| crystal | symmetry | system | method | remark | surface energy γ [J m⁻²] |
|---|---|---|---|---|---|
| Ni3Co2(110) surface | I4/mmm | 5.2 Å film | HSEsol | doubtful: it includes the strain energy of another functional's geometry | 1.97 |
| Mo5Nb4Ta(110) surface | P4/mmm | 4.5 Å film | r2SCAN+SOC | doubtful: it includes the strain energy of another functional's geometry | 2.80 |